Computed values

According to PET-MAD-S 1.6 (machine-learned potential), InBP2 (R3m) has a cell volume per atom of 18.1 Å^3/atom. At the MACE-MPA-0 (machine-learned potential) level, a neutral missing gallium atom in Hf5Ga2C3 (C2/m) (30-atom supercell, referenced to the pure elements) shows a defect formation energy of 2.14 eV. According to r2SCAN, cadmium-site gallium (site 2 of 5) in ordered Cd0.875Zn0.125S (Amm2) (sublattice concentration 1/14) has a substitution energy E_sub of 1.02 eV. At the BEEF-vdW level, molybdenum-site vanadium in Na3MoCl6 (P-31c) (sublattice concentration 1/4) shows a theoretical largest energy gap near the Fermi level of 1.868 eV and a theoretical gap between the highest occupied and lowest unoccupied levels of 0.000 eV.